Mg2B3 (#12) | DFT (PBEsol) | mean B NN distance 1.568 angstrom
BaSrAsI (#160) | DFT (LDA) | average volume per atom 35.9 Å^3/atom
CaCuAgIn (F-43m) | MS1 | average volume per atom 20.1 Å^3/atom
BaLaZn2Si2 (#164) | hybrid DFT (HSE06) | elastic stiffness constant C33 97.15 GPa | elastic stiffness constant C44 38.42 GPa | νH 0.200 | polycrystalline longitudinal elastic wave velocity vl 4.826 km s⁻¹ | aggregate shear-wave velocity VS 2.956 km s⁻¹ | θD^el 333.2 K
NaCu2VSe4 (#111), lattice fixed to that of AgCu2VSe4 | HISS+SOC | computed energy band gap 2.10 eV
Cu3AsS4 (#215), uniaxial [110] strain of -1% | HISS (remark: doubtful) | computed energy band gap 0.94 eV; vs measured: unstrained Cu3AsS4 (phase not stated): band gap 1.24 eV (298 K)
Rb2TiCl6 (P-3m1) | PET-OMat-S (machine-learned potential) | E_f -1.98 eV per atom; vs measured: Rb2TiCl6 (Fm-3m): formation enthalpy -1767 kJ/mol
GaAlAsN (#156) | DFT (LDA) | near-Fermi-level density of states (DOS, window half-width ≈ 0.2 eV) 0.077 states/eV per atom